Computed values

When IrO2 (P42/mnm) is measured, a = 4.49, c = 3.14 Å (rutile). When IrO2 (iridium(IV) oxide) (space group P42/mnm, No. 136) is calculated with r2SCAN meta-GGA, the a-axis lattice constant is 4.4879 Å and the lattice parameter c is 3.1614 Å.
We ran HSE06-D3(BJ)//r2SCAN+rVV10 on the reaction GeH4(g) → GeH3* + H* (dissociative adsorption) at two neighbouring rebonded atoms at a step's foot (bare Si and bare Si) on clean Si(001)-(2×1) surface with rebonded SB step edges (4.73 nm² surface cell) (remark: not checked against measurements; a structure isn't fully relaxed; the steps were kept buckled, though a level form with spins is lower in some methods) and found that its E_rxn (product vs. separated reactants) is -2.63 eV.
When bis(tert-butylimido)bis(dimethylamido)molybdenum adsorbed on a full inhibitor layer of ethanol (bound by EtOH → C2H5O* + ½ H2; 5.9 per nm²) on clean Mo(110) surface (1.54 nm² supercell) is calculated with optB88-vdW//r2SCAN+rVV10 (remark: not checked against measurements), the energy change on adsorption of the intact molecule (negative if bound) is -0.99 eV.
When the vapor-phase conversion of Ta(CH3)3Cl2 and BH3 into TaH(CH3)2Cl2 and BH2CH3 by exchange of ligands is calculated with ωB97X-D3(BJ), the Ta–H internuclear separation for the new bond in the first-listed product is 1.75 Å, the Mayer bond index for the Ta-H bond formed in the first product is 0.98, the Hirshfeld charge q(Ta) in the first product is 0.63 e, the r(B–C) for the bond formed in the second product is 1.56 Å, the MBO of the newly formed B–C bond in product 2 is 1.16 and the partial atomic charge of boron in the second product (Hirshfeld method) is 0.18 e.
We ran CCSD(T)//ωB97X-D3(BJ) on the ionizing electron–ZrCl3(NH2) collision producing ZrCl3 + NH2⁺ + 2e in the gas phase (remark: not checked against measurements) and found that its thermochemical threshold Eth(0 K) is 15.40 eV.
We ran r2SCAN-D4//ωB97X-D3(BJ) on the gas-phase dissociative ionization e⁻ + ZnH(OMe) → ZnH⁺ + OCH3 + 2 e⁻ (remark: not checked against measurements) and found that its thermochemical threshold Eth(0 K) is 11.59 eV.
We ran r2SCAN on HSE06 geometries on a pair made of a C substitutional on Si and an O substitutional on N in β-trisilicon tetranitride (space group P63/m, No. 176) (charge -2, spin 1/2, on the N site with 3 Si at a mean 1.74 Å, about C1 symmetry, nucleus: O with 2 Si at 1.59 to 1.64 Å, part of the defect, 2.4 Å from the atom with the most spin) (remark: in a test radical the isotropic part was over 25% off the all-electron value) and found that its ¹⁷O isotropic hyperfine coupling constant is -27.4 MHz and its anisotropic part b of the ¹⁷O hyperfine interaction (A∥ = a_iso + 2b) is -4.53 MHz.
When wurtzite GaN with Ca on 25% of the cation sites and Sn on 25% of the cation sites (stress-free, one quasi-random Ga24Ca12Sn12N48 cell) is calculated with r2SCAN+rVV10 (remark: not checked against measurements), the unit-cell parameter a is 3.414 Å and the lattice constant c is 5.417 Å.
When wurtzite AlN with P on 4.17% of the anion sites (stress-free, Al48P2N46 cell) is calculated with DFT (PBEsol), the ε⊥(0) relative to c at fixed strain is 8.65 and the static dielectric constant parallel to c at constant strain, ε∥^S is 10.63.
We ran r2SCAN+rVV10 on the reaction Ta(NtBu)(NMe2)3 → C10H26N4Ta* + H* (by C-H scission; Ta(NtBu)(NMe2)3 = (tert-butylimido)tris(dimethylamido)tantalum) at a full inhibitor layer of (dimethylamino)trimethylsilane (bound by SiMe3(NMe2) → SiC5H14N* + ½ H2; 1.9 per nm²) on clean Ru(0001) surface (1.57 nm² supercell) (remark: not checked against measurements; an unconfirmed saddle; the inhibitors move aside, over an unknown barrier) and found that its ΔE‡ relative to the separated reactants is 0.66 eV, its activation barrier from the adsorbed state is 0.99 eV and its inhibitor-induced shift in transition-state energy (inhibited minus uninhibited surface, each at its best site) is 4.25 eV.
When gaseous W(CO)4(SMe2) (name: tetracarbonyl(dimethyl sulfide)tungsten) is calculated with binary-encounter-Bethe (BEB) theory on Hartree-Fock orbitals with an ωB97M-V threshold (remark: not checked against measurements; Hartree-Fock's electronic state may differ from DFT's), the Maxwellian electron-impact ionization rate coefficient at Te = 2 eV is 1.5e-15 m³/s, the Maxwellian electron-impact ionization rate coefficient at Te = 3 eV is 7.9e-15 m³/s, the Maxwellian electron-impact ionization rate coefficient at Te = 5 eV is 3.8e-14 m³/s and the Maxwellian electron-impact ionization rate coefficient at Te = 10 eV is 1.7e-13 m³/s.
When O vacancy with 2 added H atoms near the amorphous HfO2/amorphous In2O3 interface (d_int = 1.3 Å (in a-In2O3, from interface #1)) is calculated with HSE06 hybrid DFT (remark: one site in one model; one charge is only metastable; the glass itself may hold the carrier; the passivant doesn't stay bonded at the defect; a nearby site is lower; a lower state of another sort isn't counted; this method missed its lab check), the thermodynamic charge-state transition energy (+4/+2) measured from the valence band top of amorphous In2O3 is 2.53 eV.